With r2SCAN with HSE06 band edges, we obtain for Be on Ge's site in zinc-blende GeSi (space group F-43m) (in the growth that favours it most) (remark: further charges may be stable) a formation energy with Fermi level in mid gap of 1.37 eV.